DFT results

gas-phase ligand-exchange reaction Pt(CH₃)₂(CO)₂ + AlH₃ → PtH(CH₃)(CO)₂ + AlH₂(CH₃) / transition-state theory with Eckart tunneling on PBE0-D3(BJ)//ωB97X-D3(BJ) (remark: not checked against measurements; a lower saddle may exist; overstated, as the saddle lies below the reactants) / log10 k at 100 °C (high-pressure limit, k in cm³ molecule⁻¹ s⁻¹): -9.7 / log10 k at 200 °C (high-pressure limit, k in cm³ molecule⁻¹ s⁻¹): -10.4 / log10 k at 300 °C (high-pressure limit, k in cm³ molecule⁻¹ s⁻¹): -10.9 / log10 k at 400 °C (high-pressure limit, k in cm³ molecule⁻¹ s⁻¹): -11.3